Q: What does r2SCANh give for Mg2CdZn3O6 (space group P3m1)?
A: The calculated widest gap near the Fermi level is 1.771 eV and the calculated gap between filled and empty levels is 1.771 eV.

Task: estimate the PBEsol result for a neutral Cu antisite on the Ca site in CaCu5 (space group P6/mmm) (36 atoms per supercell).
Answer: mean outward shift of the defect site's first shell of neighbours -0.082 Å and largest shift of a host atom 0.309 Å

Q: What does LDA give for an atomically thin sheet of Na2ReI6 (space group R-3) (2 monolayers)?
A: The largest spin moment on one atom is 2.062 μB.

Task: estimate the PET-OMat-S (machine-learned potential) result for Sn4HfGe3N8 (space group Pm).
Answer: transverse speed of sound in a polycrystal 2.753 km/s and elastic Debye temperature 368.5 K

Measurements on In0.5Ga1.5O3 (alloy) find a band gap of 4.55 eV (film).
Q: What does HSE06@PBE give for ordered In0.5Ga1.5O3 (space group Pc)?
A: The calculated band gap is 3.13 eV.

Q: What does PBEsol give for the (110) surface of fluorite-type ScH2 (space group Fm-3m) (5.0 Å film)?
A: The work function is 2.32 eV.

Measurements on SrZrO3 (Pnma) find a formation enthalpy of -1767.3 kJ/mol, or -3.6634 eV/atom (298 K).
Task: estimate the PBEsol result for tetragonal perovskite SrZrO3 (remark: doubtful).
Answer: formation energy -3.41 eV/atom

Task: estimate the r2SCAN result for a neutral vacant Mg site (site 2 of 2) in Mg4GeSiO8 (space group P3m1) (28-site supercell, all Δμ = 0 relative to the elemental phases).
Answer: formation energy 11.11 eV